First-principles data

Task: estimate the PBEsol on HSE06 geometries result for a sulfur–silicon defect pair (S_O–Si_Hf) in m-HfO₂ (S = 1/2 center of charge -1 and roughly C1 symmetry, on the O site coordinated by 4 Hf at 2.20 Å on average) (remark: this charge is never the stable one).
Answer: total net spin on hafnium atoms 0.24 electrons, total net spin on oxygen atoms 0.30 electrons, total net spin on sulfur atoms 0.13 electrons and total net spin on silicon atoms 0.33 electrons